DFT results

| Crystal | Space group | System | Functional | Remark | Electron affinity (EA) [eV] | experimental value |
|---|---|---|---|---|---|---|
| SrSnS$_3$(010) surface | Pnma, No. 62 | 5.8 Å thick film | LDA | - | 4.88 | - |
| GaAl2AsSb2 | Imm2 | (100) surface, 8.5 Å film | PBEsol | - | 4.18 | - |
| monoclinic InGaAl2P4(010) slab | Cm, monoclinic | 9.8 Å slab | HSE06@PBE | - | 4.23 | - |
| MgSiO$_3$ (magnesium metasilicate) | C2/m, No. 12 | (100) face, 20.7 Å thick film | PBEsol | - | 3.27 | - |
| SrTaNO2 | Pmc21 | (010) surface, 11.5 Å film | r2SCAN | - | 3.42 | - |
| Mg$_4$Sb$_2$O(001) surface | I4/mmm, No. 139 | 14.4 Å thick film | HSEsol | - | 4.25 | - |
| α-PbO2-type germanium(IV) oxide(001) surface | Pbcn, No. 60 | 9.6 Å thick film | SCAN | - | 5.11 | - |
| CdHgZn$_2$S$_4$(010) surface | Cm, No. 8 | 3.9 Å thick film | PBE | - | 3.18 | - |
| HfSe$_2$ (hafnium(IV) selenide) | - | 2D form, with -0.8% equibiaxial strain applied in the sheet plane | HSE06 | - | 4.82 | - |
| pyrite-type magnesium difluoride(001) surface | - | 9.9 Å thick film | r2SCAN | - | 2.08 | - |
| TiAsCl | P3m1, No. 156 | 2D form, 1 layer thick | rev-vdW-DF2 | doubtful | 4.68 | - |
| MgSnN$_2$ (magnesium tin nitride) | P3m1, No. 156 | (11-20) face, 3.4 Å thick film | PBEsol | - | 4.32 | - |
| CdZnSe$_2$(010) surface | Cm, No. 8 | 8.3 Å thick film | LDA | - | 4.11 | - |
| ScGe$_2$SbSe$_5$ | - | 2D form | PBEsol | doubtful | 5.47 | - |
| wurtzite CdS | P63mc | (11-20) surface, 12.6 Å film | r2SCAN | - | 4.25 | CdS (P63mc): electron affinity 4.5 eV (approximate value) |
| Ga$_2$SeS | R3m, No. 160 | 2D form, 1 layer thick | r²SCAN+D3(BJ) | doubtful | 3.75 | - |